{"formula": "monoclinic IGZO", "sg": "P2/m, #10", "case": "antimony substitutional on gallium, no cation disorder, net spin moment per supercell 1 μB in charge state +1 and 0 μB in charge state 0", "xc": "DD-r2SCAN", "remark": "one charge is never the lowest (negative U); such values missed their lab check", "vertical defect-to-conduction-band transition energy, initial charge 0 [eV]": 2.16, "vertical PL energy, valence band hole captured by the defect at q = 0 [eV]": 1.93}
{"formula": "OH-terminated α-cristobalite SiO₂(101) with 4.9 single Si-OH groups per nm²", "case": "band of the Si-O stretch of OH bonded to Si (mixed with the bend of OH bonded to Si; motion of the slab's own bonds; 3 modes per cell) at the reacting site before the step Hf-O-H* + HfCl4 → Hf-O-HfCl3* + HCl (earlier: HfCl4 binds at O-H and loses Cl as HCl, then H2O replaces the grafted group's Cl with OH, releasing HCl (three times)), slab model with a cell area of 1.6 nm²", "xc": "GGA-PBEsol", "remark": "not checked against measurements; rough, from few k-points", "in-plane infrared intensity I_x + I_y per cell [km/mol]": 310}